First-principles data

La₂O₅Sc₂ (Imma), (011) surface, terminated by a half layer of Sc, with O beneath
functional: r²SCAN
work function φ: 2.89 eV

corundum (Al₂O₃), C on the Al site neighboring an O-site vacancy (C_Al–V_O)
functional: r²SCAN
remark: a lower state of C_Al–v_O(+4) may be missing; C_Al–v_O(+4) may not be converged; C_Al–v_O(+3) may not be converged; C_Al–v_O can rearrange into a lower defect
transition level ε(+3/+4) measured from the VBM: -0.29 eV

delafossite CuAlO2 (R-3m), (01-12) surface, ending in O over CuAl, from the bulk band edges
functional: r²SCAN
VBM depth below vacuum: 5.03 eV

NiP₄Si₃ (I4̄2m), (001) surface, terminated by 2 P, with 2 Si beneath, from the bulk band edges
functional: HSE06
VBM depth below vacuum: 5.38 eV